B2 PdAl (Pm-3m), +0.8% biaxial strain in the (001) plane / GW (G0W0 from PBEsol) / density of states within about 0.2 eV of the Fermi level 0.318 states/eV per atom / mean Fermi velocity 10.32 10⁵ m/s
WV2CrN4 (Cmmm) / DFT-PBEsol / density of states within about 0.2 eV of the Fermi level 0.736 states/eV per atom / spin polarisation near the Fermi level -5.31 % / largest spin moment on one atom 2.061 μB
LaCuZnGe2 (I-4m2), on the lattice of SrCuZnGe2 / optB88-vdW / density of states within about 0.2 eV of the Fermi level 0.480 states/eV per atom
Ir3GaGe2 (P6/mmm, hexagonal), in the Co3GaGe2 lattice / DFT-PBEsol / density of states within about 0.2 eV of the Fermi level 0.457 states/eV per atom
NbS (niobium(II) sulfide) (P-6m2, hexagonal), under biaxial strain of -2% in the (10-10) plane / BEEF-vdW / density of states within about 0.2 eV of the Fermi level 0.615 states/eV per atom / mean Fermi velocity 5.595 10⁵ m/s / energy relative to the unstrained cell 14.44 meV/atom / mean in-plane stress, positive in tension -7.272 GPa
MoTa2Nb4 (C2/m) / AM05 / density of states within about 0.2 eV of the Fermi level 1.152 states/eV per atom
Y2CoTiO6 (R-3, rhombohedral) / PBEsol+SOC (remark: doubtful) / density of states within about 0.2 eV of the Fermi level 0.773 states/eV per atom / largest spin moment on one atom 1.604 μB / largest orbital moment on one atom, in size 0.120 μB
WTiSi2 (Pmn2_1, orthorhombic) / DFT-PBEsol / density of states within about 0.2 eV of the Fermi level 0.487 states/eV per atom
Hf2CrNi (P4/mmm, tetragonal), in the Hf2CrPt lattice / vdW-DF-C09 / density of states within about 0.2 eV of the Fermi level 1.149 states/eV per atom / mean Fermi velocity 2.820 10⁵ m/s / spin polarisation near the Fermi level -33.99 % / largest spin moment on one atom 1.220 μB
NbPt2 (Fd-3m, cubic) / WC / density of states within about 0.2 eV of the Fermi level 1.134 states/eV per atom
Ti2PtAl3 (R-3m, rhombohedral) / r²SCAN+SOC / density of states within about 0.2 eV of the Fermi level 0.833 states/eV per atom
BiFe2AlO6 (P4/mmm, tetragonal) / optPBE-vdW / density of states within about 0.2 eV of the Fermi level 0.495 states/eV per atom / spin polarisation near the Fermi level -38.89 % / largest spin moment on one atom 2.508 μB